{"compound": "CaSO4", "space_group": "Pmn21", "method": "r²SCAN", "shortest S–O bond length [Å]": 1.47, "shortest Ca–O bond length [Å]": 2.29}
{"compound": "CsGe", "space_group": "#218", "method": "r²SCAN", "Ge–Ge nearest-neighbor distance [Å]": 2.55, "shortest Cs–Ge bond length [Å]": 3.63}